Crystal & Symmetry & Case & Theory & Result \\
\hline
orthorhombic V$_2$InSn$_3$ & #65 & - & r2SCAN meta-GGA & largest atom-resolved magnetic moment 2.11 μB; magnetic polarization J 0.00 T; absolute spin polarisation at the Fermi level 0.00 %; energy of the lowest non-ferromagnetic order relative to the ferromagnetic state -247.4 meV per magnetic atom \\
monoclinic NaAlTe$_2$ (30$\bar{1}$) & #5 & - & r2SCAN meta-GGA & surface formation energy 0.1 J/m2 \\
orthorhombic YScAl$_2$O$_6$ & #31 & - & r2SCAN meta-GGA & K$_0$ 219 GPa \\
CuNi2O3 & Ama2 & - & HSE06 hybrid DFT & net magnetic moment μ 0.0 μB per atom \\
hexagonal Ba$_5$Mo$_2$Tc$_3$O$_{15}$ & #194 & - & SCAN & net magnetic moment μ 0.0 μB per atom \\
tetragonal Ba$_2$NbMoO$_6$ & #141 & double counting: following, bands: pbesol, kelvin: 600 & PBEsol+DMFT at 600 K & minimum of the magnetic-ion character at the VBM and at the CBM (DMFT, 0 if gapless or if the gap is set by a wide band) 27 % \\
rhombohedral GaGeBi$_2$ & #160 & - & r2SCAN+rVV10 & ΔH$_f$ 0.1 eV per atom \\
tetragonal BaBe$_5$P$_4$ & #119 & - & r2SCAN meta-GGA & crystallographic density D$_x$ 3.27 g/cm³; cohesive energy per atom 4.04 eV per atom \\